Calculated properties

compound; symmetry; system; theory; remark; result
NiO₃Sn; #148; -0.75% uniaxial deformation along [112̄0]; rigid-ion Morse (force field); -; frequency of the lowest Γ-point optical mode (negative values denote imaginary frequencies) 147.6 cm^-1
BrSbSr₂; #166; -; GGA-PBEsol; -; frequency of the lowest Γ-point optical mode (negative values denote imaginary frequencies) 57.30 cm^-1
BiLa₃O₁₂Sc₄; #1; +2% (001) biaxial strain, out-of-plane dimension fixed; r²SCAN; -; "frequency of the lowest Γ-point optical mode (negative values denote imaginary frequencies) 42.69 cm^-1; average high-frequency dielectric constant 4.783; n_avg (long-wavelength limit, mean over directions) 2.187"
epsilon-Fe; -; +1.5% (112̄0) biaxial strain, out-of-plane dimension fixed; EAM (force field); -; frequency of the lowest Γ-point optical mode (negative values denote imaginary frequencies) 91.52 cm^-1
As₂Ga₃InP₂; #160; -; r²SCAN; -; frequency of the lowest Γ-point optical mode (negative values denote imaginary frequencies) 44.55 cm^-1
Mg3Sr3As4P2; P-62m; -; GGA-PBEsol; doubtful: the cells may differ in a second way, such as a distortion that only some of them made, so their differences needn't come from the stated change; frequency of the lowest Γ-point optical mode (negative values denote imaginary frequencies) 40.94 cm^-1
InAl3AsSb3; R3m; -; HSE; -; frequency of the lowest Γ-point optical mode (negative values denote imaginary frequencies) 36.31 cm^-1
Al₃CuRu₂; #65; lattice parameters set to Ru₂AuAl₃ values; HSE; -; frequency of the lowest Γ-point optical mode (negative values denote imaginary frequencies) 135.2 cm^-1